First-principles data

Calculations on an O atom (of a hydroxyl; neighbours Zn at 1.99 Å (which has 4 O), Zn at 2.03 Å (4 O), Zn at 2.12 Å (6 O); H at 0.986 Å; 0.99 Å from the defect) at interstitial H (charge +1; as a hydroxyl; nearest metals Zn at 2.3 Å, Zn at 2.4 Å, In at 2.5 Å, Zn at 2.5 Å and Zn at 2.6 Å) in amorphous In-Zn oxide (In:Zn = 1:2) with HSE06 ΔSCF on r2SCAN geometries (remark: a learned potential made the glass; without the cell's charged background, about 0.2 eV higher per unit of positive charge) yield an O 1s chemical shift in binding energy, referenced to the average of all O sites in the defect-free film of 1.33 eV.
Calculations on bulk Ge (Fd-3m) containing Mg_Ge defects at a site fraction of 0.781% (3.4×10²⁰ cm⁻³) (periodic array of neutral dopants, at the undoped r2SCAN lattice, no spin-orbit coupling, conduction band edge taken at L) with LAK on r2SCAN geometries (remark: not checked against measurements) yield an EF depth below EV (undoped host in the RBA, same hole density p) of 0.322 eV and a g(EF) of the undoped host in the rigid-band model at equal hole concentration of 3.5e+21 per eV per cm³.